First-principles data

| compound | symmetry | system | functional | remark | shortest nearest-neighbor distance [Å] |
|---|---|---|---|---|---|
| iron niobium oxide (FeNb2O6) | C2/m | - | HSE06 hybrid DFT | - | 1.776 |
| Li2TeS3 | P21/c | - | DFT (PBEsol) | - | 2.371 |
| Sn2Ge3Se4Te | Cm | - | HSE06 hybrid DFT | - | 2.571 |
| Ba2NiB2O6 | C2/m | - | r2SCAN meta-GGA | - | 1.386 |
| Bi2O2Se | C2/c | - | HSE06 hybrid DFT | - | 2.151 |
| ordered SnS0.2Se0.8 | C2/m | - | r2SCAN meta-GGA | - | 2.935 |
| Rb2H2Te | C2/c | - | HSE06 hybrid DFT | - | 0.750 |
| bismuth indium selenide (Bi3InSe6) | P21/m | - | DFT (PBEsol) | - | 2.527 |
| CoPTe | P21/c | - | r2SCAN meta-GGA | - | 2.238 |
| ordered Hf0.5Zr0.5O2 | Pc | - | DFT (PBEsol) | - | 2.030 |
| gold tin germanide (Au3Sn2Ge2) | C2/m | - | DFT (PBEsol) | - | 2.494 |
| KTi3O6 | P21/m | - | r2SCAN meta-GGA | - | 1.834 |
| lanthanum cobalt nitride (La6Co2N) | C2/m | - | r2SCAN meta-GGA | - | 2.344 |
| intermetallic Ti7Mn2 | C2/m | - | r2SCAN meta-GGA | - | 2.468 |
| hafnium palladium silicide (Hf2PdSi2) | C2/m | - | r2SCAN meta-GGA | - | 2.333 |
| europium platinum germanide (EuPtGe) | P213 | (001) slab, 6.5 Å thick film | DFT (PBEsol) | - | 2.384 |
| silver copper oxide (AgCuO2) | P21/c | - | DFT (PBEsol) | - | 1.855 |
| Au3Ag8 | C2/m | - | r2SCAN meta-GGA | - | 2.892 |
| intermetallic Co2Ni8Zn | C2/m | - | DFT (PBEsol) | - | 2.422 |
| intermetallic Ir2Ni8Zn | C2/m | - | r2SCAN meta-GGA | - | 2.457 |
| magnesium hafnium sulfide (MgHf2S4) | C2/m | - | r2SCAN meta-GGA | - | 2.529 |
| ruthenium indium oxide (RuInO4) | P2/c | - | HSE06 hybrid DFT | not the ground state | 1.868 |
| lanthanum platinum silicide (La3Pt2Si4) | C2/m | - | r2SCAN meta-GGA | - | 2.394 |
| hafnium copper germanide (Hf2CuGe) | P21/m | - | r2SCAN meta-GGA | - | 2.425 |
| niobium tungsten palladium silicide (NbWPd2Si2) | P21/m | - | r2SCAN meta-GGA | - | 2.368 |
| PbSO3 | P21/m | - | r2SCAN meta-GGA | - | 1.530 |
| Pb4S3Se | P21/m | - | HSE06 hybrid DFT | - | 2.957 |
| lithium arsenide (LiAs) | P21/c | - | DFT (PBEsol) | - | 2.473 |
| intermetallic MnFe2Pt8 | C2/m | - | r2SCAN meta-GGA | - | 2.642 |
| Cu2HgSiS3Se | Cm | - | HSE06 hybrid DFT | - | 2.145 |
| barium platinum arsenide (Ba2PtAs2) | C2/m | - | r2SCAN meta-GGA | - | 2.477 |
| yttrium indium selenide (YInSe3) | P21/m | - | r2SCAN meta-GGA | - | 2.531 |